Formula	System	Theory	Al-O Wiberg bond order (bond to the leaving group)	Central Al atomic charge (IAO) [e]	IAO charge on the leaving O [e]	Wiberg bond order of the Al–F bond being formed
first saddle point along the Al–O bond-breaking path for AlCl₂(H₂O)-OAl(OH)₂(H₂O) (Al₂O₃ cluster model) + HF + H₃O⁺ in water	3 further explicit waters, etchant at 1 mol/L, its parts already together, a path on which the metal first binds the new group; at this point: Al-F forms and H transfer	ωB97M-V/SMD//B3LYP-D4	0.46	1.24	-0.90	0.14